HfCl4 adsorbed on a full inhibitor layer of octylphosphonic acid (bound by OctPO3H2 → PC8H18O3* + ½ H2; 5.4 per nm²) on clean W(110) (simulation cell cross-section 1.48 nm²) was studied in transition-state theory on rev-vdW-DF2//r2SCAN+rVV10 (remark: not checked against measurements; with estimated vibrations), where its log10 of the rate constant of molecular desorption in s⁻¹ (150 °C) equals 12.6.
The reaction Ru(EtCp)* + H2 → RuH(EtCp)* + H* (with that H on an atom that held the fragment) on amorphous SiO2 with 4.1 OH per nm², carrying the product of O-H* + Ru(EtCp)(NC4H4) → O-Ru(EtCp)* + pyrrole (1.45 nm² cell, gas at 10 Pa) was studied in transition-state theory on optB88-vdW//r2SCAN+rVV10 (remark: not checked against measurements; no saddle was found; one patch of a glass that a learned potential made; the precursor's own reaction is doubtful; the slab has a lower form), where its log10 of the forward rate per site in s⁻¹, ignoring the reverse reaction (250 °C) equals -3.7.
HfCl4 adsorbed on a full inhibitor layer of aniline (bound by aniline → aniline*; 1.3 per nm²) on clean Ir(111) (simulation cell cross-section 1.59 nm²) was studied in transition-state theory on rev-vdW-DF2//r2SCAN+rVV10 (remark: not checked against measurements; with estimated vibrations), where its Arrhenius activation energy of molecular desorption (250 °C) equals 2.39 eV, its log10 of the rate constant of molecular desorption in s⁻¹ (150 °C) equals -11.1, its log10 of the rate constant of molecular desorption in s⁻¹ (250 °C) equals -5.7 and its log10 of the rate constant of molecular desorption in s⁻¹ (350 °C) equals -2.0.
Within transition-state theory on r2SCAN+rVV10, the reaction [C6H6N]* + MoO2Cl2 → Cl* + [C6H6N]MoO2Cl at a full inhibitor layer of aniline (bound by aniline + NH2* → C6H6N* + NH3; 3.8 per nm²) on (001)-oriented monoclinic HfO2 with an aminated surface of 3.8 NH2 bridges and 3.8 OH bridges per nm² (1.06 nm² periodic slab, gas held at 10 Pa) (remark: not checked against measurements; an unconfirmed saddle; the slab has a lower form; with estimated vibrations) is found to have a Arrhenius activation energy of the reaction from the adsorbed state (400 °C) of 0.99 eV, a log10 of the prefactor of the reaction from the adsorbed state in s⁻¹ (400 °C) of 11.8, a log10 of the rate constant of the reaction from the adsorbed state in s⁻¹ (400 °C) of 4.4, a log10 of the reverse rate constant in s⁻¹ (400 °C) of 7.0 and a log10 of the reaction probability per collision (400 °C) of -8.6.